Calculated properties

1. baddeleyite-type hafnium oxide, Pb substitutional on Hf, charge +1, spin 1/2, about C1 symmetry, nucleus: Hf with 7 O at 2.04 to 2.21 Å, 2.14 Å from the atom with the most spin: PBEsol on HSE06 geometries N↑ − N↓ in the atom's Voronoi cell -0.009 electrons
2. Ag interstitial in a-Al3O3N, averaged over the lowest-energy site in each cell: r²SCAN (remark: not checked against measurements; a learned potential made the glass; charge or spin leaves the guest in some cells) charge-state transition level (+2/+1) referenced to the VBM 0.31 eV
3. amorphous mixed oxide of indium, gallium and zinc in the atomic proportions 3:2:1, O atom (bonded to 1 In and 2 Ga; 3.32 Å from the defect) at interstitial H (charge +1; as a hydroxyl; nearest metals Ga at 2.3 Å, Zn at 2.5 Å, Ga at 2.7 Å, In at 2.7 Å and Ga at 3.0 Å): HSE06 on r2SCAN geometries (remark: such values missed their lab check; a learned potential made the glass) C_Q(¹⁷O) 5.33 MHz
4. reaction AlH3(N(CH3)3)* → AlH2(N(CH3)3)* + H* on Ru(0001) precovered with 9.8 O per nm², 1.02 nm² surface supercell: rev-vdW-DF2 (remark: this method missed its lab check on clean surfaces' barriers; the layer rearranges into a higher form than its reference, and a lower one may exist; any barrier to entering the layer is left out) apparent activation barrier, referenced to the gas-phase reactant -3.07 eV
5. low-density amorphous InGaZnO4 (mass density 5.53 g/cm³) containing an H_i defect: HISS (remark: a learned potential made the glass; not checked against measurements; in r2SCAN it would probably ionise first at some sites) SD over sites of the lowest one-hop barrier, H moving among the metal atoms, q = -1 0.40 eV
6. amorphous GaZnO_x (Ga/Zn = 1/1), Zn atom (bonded to 5 O at 1.98 to 2.12 Å), undefected host, quenched structure no. 4: r2SCAN with semicore states (remark: such values missed their lab check; a learned potential made the glass) ⁶⁷Zn NQCC (C_Q) 18.6 MHz
7. planar-constrained hexagonal h-ZnO with 4.17% of the cations replaced by Li and 4.17% by Al, cell and ions relaxed to zero stress, single Zn44Li2Al2O48 SQS cell: r2SCAN+rVV10 mean Bader charge on Zn atoms 1.31 e, mean Bader charge on Li atoms 0.90 e, mean Bader charge on Al atoms 2.58 e, mean Bader charge on O atoms -1.35 e
8. hydroxylated h-La2O3(0001) with 10.0 OH nm⁻², surface O atom (bonded to H and 2 La; accepting an H bond from N; 0.1 Å above the adsorbate-free surface's top heavy atom) beside intact adsorbed aniline, adsorption density 0.83 nm⁻²: r2SCAN ΔSCF on r2SCAN+rVV10 geometries (remark: its lab check passed, but had no case like this; one of several forms of this termination; the surface is metastable, as it has a lower form; the substrate's O line converged slowly; a bond of the surface opens; a little less sure, as it converged slowly) XPS chemical shift of O 1s from the substrate component 2.46 eV, O 1s XPS shift due to final-state effects, measured from the substrate's own peak 1.44 eV
9. breakdown of Hf(NH2)(HF)F already adsorbed on Hf/N-terminated HfN(100) into Hf(NH2)F* and HF*: optB88-vdW//rev-vdW-DF2 (remark: the same calculation in rev-vdW-DF2 missed its lab check; freeing the products takes more than this barrier; a reactant or product has no intact minimum) activation barrier relative to the adsorbed reactant 0.24 eV
10. (101) face of α-cristobalite (SiO2) bearing 4.9 single silanols (≡Si–OH) per square nanometre, reaction O-Ta(NtBu)(NMe2)2* + NH3 → O-Ta(NtBu)(NH2)(NMe2)* + HNMe2 (co-reactant's ligand exchange; following O-H* + Ta(NtBu)(NMe2)3 → O-Ta(NtBu)(NMe2)2* + HNMe2; the grafted Ta is bonded to one O of the surface), 1.63 nm² surface cell: HSE06-D3(BJ)//r2SCAN+rVV10 (remark: not checked against measurements) pre-reaction adsorption energy (negative = energetically favorable) -0.59 eV, reaction energy from separated reactants to separated products 0.20 eV, final-state energy with the by-product desorbed, referenced to the isolated reactants (best site found) 0.15 eV, pre-desorption reaction energy E_rxn (vs. separated reactants) -0.33 eV, energy change on desorption of the product molecule (adsorbed → gas) 0.53 eV
11. Ge-doped AlAs (F-43m, 6.25% of As sites substituted, 1.4×10²¹ cm⁻³), neutral dopants on a regular lattice, r2SCAN cell of the dopant-free crystal, SOC off: LAK on r2SCAN geometries (remark: not checked against measurements) free holes per dopant 1
12. amorphous InZnO_x (In/Zn = 1/5), Zn atom (with a share of the trapped electrons; neighbours O at 1.98, 2.06 and 2.09 Å; nearest metal Zn at 2.60 Å; 1.67 Å from the defect) at an O vacancy (charge 0; the missing O was bonded to 1 In and 3 Zn; nearest metals Zn at 1.7 Å, Zn at 1.7 Å, Zn at 1.7 Å, In at 2.5 Å and In at 3.4 Å): HSE06 on r2SCAN geometries (remark: such values missed their lab check; a learned potential made the glass) ⁶⁷Zn NQCC (C_Q) 15.7 MHz, quadrupolar asymmetry 0.59
13. clean monoclinic ZrO2(-111) slab, F atom (bonded to C, and to Zr of the surface; F-C 1.49 Å, F-surface Zr 2.51 Å) of intact adsorbed hexafluorobutadiene, adsorption density 0.75 nm⁻²: HSE06 ΔSCF on r2SCAN+rVV10 geometries (remark: not checked against measurements; at best metastable, as a reacted form is lower) EB(F 1s) − EB(F 1s of gaseous C4F6, site bonded to C at 1.35 Å) -3.11 eV
14. amorphous InGaO_x (In/Ga = 2/1), O atom (bonded to 3 In and 1 Ga; 3.01 Å from the defect) at an O vacancy (charge +2; the missing O was bonded to 4 In; nearest metals In at 2.2 Å, In at 2.4 Å, In at 2.6 Å, In at 2.7 Å and In at 3.5 Å): r²SCAN (remark: not checked against measurements; a learned potential made the glass; without the cell's charged background, about 0.2 eV higher per unit of positive charge; with the core hole its sign may differ) initial-state chemical shift of the O 1s binding energy from its mean in the defect-free film 0.11 eV, initial-state chemical shift of the O 1s XPS binding energy from the same atom's defect-free value 0.14 eV
15. Ge on Hf's site near the interface of monoclinic HfO2(001) on amorphous SiO2, 0.5 Å into the monoclinic HfO2 from interface 2, at a site bonded to 7 O, Fermi level at the VBM of monoclinic HfO2, against Ge and hcp Hf: HISS (remark: one site in one model; includes a wider rearrangement of the stack; a hybrid's energy for a metal is a doubtful reference; not checked against measurements) formation energy (q = +1) 5.30 eV
16. dimolybdenum carbide (space group Pbcn), Os(i) migration, setting with a shortest and b longest: r²SCAN (remark: not checked against measurements) Em along [001] 0.59 eV, 3D migration barrier 1.31 eV, dissolution energy of Os at the rate-limiting saddle point (reference: bulk osmium) 6.77 eV